Computed values

compound & space group & case & theory & result & expt. \\
\hline
CdF$_4$Zn & No. 65 & -2% uniaxial strain along [100] & LDA & computed band gap 2.86 eV & - \\
rock-salt SnS & Fm-3m & - & PBE & polycrystalline P-wave velocity 4.387 km s⁻¹; aggregate shear-wave velocity V$_S$ 2.499 km s⁻¹; Θ$_D$ (elastic) 283.5 K & SnS (Pnma): longitudinal speed of sound = 3715 m/s (ultrasonic pulse echo), transverse speed of sound = 1701 m/s (ultrasonic pulse echo), Debye temperature = 198 K (from elastic constants, ultrasonic pulse echo) \\